Computed values

compound & case & theory & mean bond length from Ti to F [Å] & mean bond length from Ti to water [Å] & number of hydrogen bonds donated to the outer waters & number of hydrogen bonds accepted from the outer waters \\
\hline
aqueous [TiF3(H2O)3] & octahedral, doublet & B3LYP-D4/C-PCM with 12 explicit outer waters & 1.925 & 2.179 & 6 & 6 \\
aqueous [TiF$_4$(H$_2$O)$_2$] complex & octahedral, singlet & B3LYP-D4/C-PCM with 12 explicit outer waters & 1.825 & 2.124 & 4 & 1 \\